Calculated properties

Q: What does r²SCAN give for trigonal HfTaGaC in P-3m1?
A: The elongation of the Wulff shape is 1.25, the equilibrium crystal shape (ECS) flatness is 1, the area fraction of the dominant facet family in the Wulff shape is 43 %, the weighted surface energy of the Wulff shape is 2.21 J/m², the formation energy of a 5-nanometer particle is -0.436 eV atom⁻¹ and the sphericity of the Wulff shape is 0.93.